Calculated properties

We ran TASK on the point defect Re$_{Si}$ in α-quartz silicon dioxide (sublattice concentration 1/9) (remark: doubtful: differences from other cells or methods may come from unequal k-meshes, smearings or other settings) and found that its highest spin magnetic moment among all atomic sites is 0.896 μ_B. When S substituting for Cl in YOCl (R-3m) (1 in 8) is calculated with HSE06+D3(BJ) (remark: doubtful: differences from other cells or methods may come from unequal k-meshes, smearings or other settings), the highest spin magnetic moment among all atomic sites is 0.731 μ_B. We ran HSE03 on PdFeTe$_2$ (P$\bar{3}$m1, trigonal) and found that its highest spin magnetic moment among all atomic sites is 3.256 μ_B. When a double perovskite barium holmium tantalate(110) slab (film thickness 5.9 Å) is calculated with HSE, the highest spin magnetic moment among all atomic sites is 3.912 μ_B.